Calculated properties

monoclinic Tl₂GdP₂S₇ in C2/m, no. 12 / r²SCAN+rVV10 / effective mass of holes in the b direction 0.64 mₑ / effective mass of holes at 3° to the bc-plane normal 2.7 mₑ / effective mass of holes at 3° to the c-axis 3.0 mₑ
orthorhombic CsRbPdCl₄ in Pmmm, no. 47 / r²SCAN+rVV10 / m*_h,a 4.4 mₑ / effective mass of holes in the b direction 19 mₑ / hole effective mass along the c axis 36 mₑ
ErMoO4Cl in C2/m / DFT (r2SCAN) / hole effective mass along the c axis 0.55 mₑ
Sr2VN3 in Cmce / DFT (r2SCAN) / m*_h,a 0.54 mₑ / hole effective mass along the c axis 1.3 mₑ / effective mass of holes in the b direction 3.2 mₑ
Cs2TlSb2Cl9 in P-3m1 / r²SCAN+rVV10 / effective hole mass parallel to the ab plane 2.0 mₑ / hole effective mass along the c axis 0.56 mₑ
monoclinic C₁₂H₉BrClN₃O₃ in Cc, no. 9 / r²SCAN+rVV10 / effective mass of holes at 6° to the bc-plane normal 7.6 mₑ / effective mass of holes in the b direction 12 mₑ / effective mass of holes at 6° to the c-axis 17 mₑ
trigonal KLiSbCl₆ in P3̄1c, no. 163 / r²SCAN+rVV10 / effective hole mass parallel to the ab plane 20 mₑ
rhombohedral Li₂TlNpO₆ in R3, no. 146 / DFT (r2SCAN) / effective hole mass parallel to the ab plane 2.1 mₑ / hole effective mass along the c axis 1.5 mₑ
tetragonal CuIn₃Sb₂Te₂ in P4̄m2, no. 115 / r²SCAN+rVV10 / effective hole mass parallel to the ab plane 0.57 mₑ / hole effective mass along the c axis 0.58 mₑ
triclinic C₁₂H₁₂N₂O₅S in P1̄, no. 2 / r²SCAN+rVV10 / hole eff. mass (7° from a) 2.9 mₑ / effective mass of holes at 10° to the c-axis 14 mₑ / hole effective mass m_h* at 11° from the b* axis 21 mₑ
monoclinic SrYAgSe₃ in C2/m, no. 12 / r²SCAN+rVV10 / effective mass of holes in the b direction 0.24 mₑ / effective mass of holes at 2° to the c-axis 0.74 mₑ / effective mass of holes at 2° to the bc-plane normal 9.9 mₑ
trigonal LuCuSeS in P3m1, no. 156 / DFT (r2SCAN) / effective hole mass parallel to the ab plane 0.56 mₑ / hole effective mass along the c axis 1.1 mₑ
triclinic C₁₂H₃₂Cl₂MgN₄O₆ in P1̄, no. 2 / r²SCAN+rVV10 / effective hole mass along a direction 19 degrees from the crystallographic b axis 6.9 mₑ / m*_h (7° off [101̄]) 20 mₑ / m*_h (10° off [111]) 34 mₑ
monoclinic SrBiGaS₄ in P2₁/m, no. 11 / r²SCAN+rVV10 / effective mass of holes in the b direction 0.54 mₑ / effective hole mass along a direction tilted 9° from the normal to the a–b plane 1.7 mₑ / hole eff. mass (9° from a) 3.8 mₑ
hexagonal Ba(OH)Br in P6₃mc, no. 186 / DFT (r2SCAN) / effective hole mass parallel to the ab plane 6.1 mₑ / hole effective mass along the c axis 5.2 mₑ
orthorhombic NaTiO(PO₄) in Pna2₁, no. 33 / DFT (r2SCAN) / hole effective mass along the c axis 7.8 mₑ / m*_h,a 12 mₑ / effective mass of holes in the b direction 38 mₑ
monoclinic C₁₂H₁₄Br₂N₂Zn in C2/c, no. 15 / r²SCAN+rVV10 / effective mass of holes in the b direction 1.8 mₑ / effective mass of holes at 3° to the bc-plane normal 9.6 mₑ
SrMgZnF6 in P-31c / DFT (r2SCAN) / effective hole mass parallel to the ab plane 16 mₑ / hole effective mass along the c axis 22 mₑ
rhombohedral LiIn₂AsO₆ in R3, no. 146 / DFT (r2SCAN) / effective hole mass parallel to the ab plane 3.9 mₑ / hole effective mass along the c axis 4.8 mₑ
trigonal TlCaBiCl₆ in P3̄1c, no. 163 / r²SCAN+rVV10 / effective hole mass parallel to the ab plane 1.1 mₑ / hole effective mass along the c axis 1.2 mₑ